Computed values

crystal	symmetry	method	formation energy [eV per atom]
Zr3S2Se2Te2	C2/m, #12	r2SCAN+D3(BJ)-ATM	-1.5